1. Re3SnS4Te4 [R3m, rhombohedral], neutral tin on the tellurium site (next to 2 Re and 1 Sn), 24-atom host supercell: PBEsol DOS within ~0.4 eV of EF 0.414 states/eV per atom
2. Mg4Zn3CdS8 [P1, triclinic]: r2SCAN conduction-band effective mass 0.24 mₑ
3. Ag4Cu3Al [R3m, rhombohedral], gold-for-silver substitution (site 1 of 4), site fraction 1/16: r2SCAN+SOC DOS within ~0.4 eV of EF 0.272 states/eV per atom
4. IrSi [P21/c, monoclinic], (010) slab, 11.4-Å-thick slab: SevenNet-l3i5 (machine-learned potential) specific surface energy 1.34 J/m²
5. CdZnPbGeAs4 [I-4, tetragonal]: PET-OMAD-S (machine-learned potential) V/N 25.8 Å^3/atom
6. Hf3N2O3 [Cm, monoclinic]: r2SCAN lattice parameter a 10.42 Å, cell length b 4.026 Å, length of lattice vector c 10.49 Å
7. Ca3STe2 [P63/mmc, hexagonal], (10-10) slab, 3.7-Å-thick slab: optPBE-vdW ionization energy 3.86 eV
8. ScNi2Zn [P4/mmm, tetragonal], (110) slab, 8.8-Å-thick slab: HSE06 (remark: doubtful: it includes the strain energy of another functional's geometry) specific surface energy 1.31 J/m²
9. Hf2TiC2 [C2/m, monoclinic], (001) slab, 11.7-Å-thick slab: vdW-DF3-opt1 work function Φ 3.14 eV
10. RbNa2Bi [Pmmn], (100) surface, 10.9 Å film: vdW-DF ionization energy 2.67 eV
11. ordered WS1.5Te0.5 [C2/m, monoclinic], sheet, number of layers: 1: r2SCAN+D3(BJ) conduction-band effective mass 0.43 mₑ
12. SnGeS2Se2 [Cm, monoclinic], sheet, number of layers: 1: r2SCAN+D3(BJ) (remark: doubtful) ionization energy 6.13 eV